Calculated properties

Experimentally, Cs2UO4 (I4/mmm) has a formation enthalpy of -1927.1 kJ/mol (powder, 298.15 K, from sulphate cycle, solution calorimetry). orthorhombic Cs2UO4 (caesium uranate) [Cmmm] was studied in r²SCAN+rVV10, where its formation energy per atom equals -2.9 eV atom⁻¹. Ti4ON [I41md] was studied in r²SCAN, where its formation energy per atom equals -1.7 eV atom⁻¹. The (011) surface plane of monoclinic Ba3Sr6Mg6Cu6As4P8 [C2/m] was studied in r²SCAN, where its surface energy σ equals 0.8 J/m². monoclinic K4BaY6S12 [C2/m] was studied in r²SCAN+rVV10, where its calculated density equals 3.28 g/cc, its energy relative to competing phases equals 34 meV per atom and its E_coh equals 5.26 eV atom⁻¹. Within r²SCAN, orthorhombic AuGe2 [Cmcm] is found to have a net magnetization of 0.0 Bohr magnetons per atom. A silver interstitial defect in monoclinic Li8Cd4InSn2SbTe16 [Pm] was studied in r²SCAN (remark: with one Li atom pushed out of its site, may include the filling of a band), where its interstitial silver binding energy equals 0.08 eV. orthorhombic Ni5Ga2N [Cmmm] was studied in r²SCAN, where its calculated density equals 8.62 g/cc, its energy relative to competing phases equals 119 meV per atom, its E_coh equals 4.40 eV atom⁻¹ and its density of states at the Fermi level equals 0.55 per eV per atom. CuCr2O4 [I41/amd] (start: r²SCAN+U) was studied in spin-polarised G0W0@r²SCAN+U, where its energy separation from the CBM up to the lowest empty d state in one-shot GW on r2SCAN+U equals 0.00 eV. cubic LaTi26Tc27 [Pm-3m] was studied in r²SCAN, where its formation energy per atom equals -0.5 eV atom⁻¹. monoclinic Sc7HfV7O28(CO4) [Cm] was studied in r²SCAN, where its shear modulus of elasticity equals 61 GPa and its Young's modulus of elasticity equals 163 GPa. Within the study of doping limits (r²SCAN, against HSE06's band edges), tetragonal Ba3SnS5 [P4/ncc] is found to have a VBM-referenced Fermi energy at the hole-doping limit of 0.81 eV, an n-type pinning energy below the CBM of 1.07 eV and a larger of the n-type and p-type doping limits of 1.07 eV. The (100) surface plane of tetragonal Ta3B2 [P4/mbm] was studied in r²SCAN, where its surface energy σ equals 3.5 J/m².